Calculated properties

At the PBEsol+DMFT level, Fe2Co (I4/mmm) shows a long-time d-shell moment in the paramagnet (maximum over sites) of 1.970 μB and a maximum equal-time d-shell moment of 2.440 μB. At the hybrid DFT (HSE06) level, Sc4RuPd2Zn (R-3m) shows a volume of 18 Å3/atom. At the DFT (r2SCAN) level, Nb3VAs4Te4 (No. 5) (under 4 GPa pressure) shows an a-axis lattice constant of 6.443 Å, a unit-cell parameter b of 12.71 Å, a unit-cell parameter c of 6.445 Å, a crystal density of 7.756 g/cc, an average distance from each atom to its closest neighbor of 2.699 Å and a shortest V nearest-neighbour distance of 2.733 Å. According to LC-ωPBE, Cs3Rb2CuSbAs (R3m) has a calculated min. direct gap of 6.064 eV.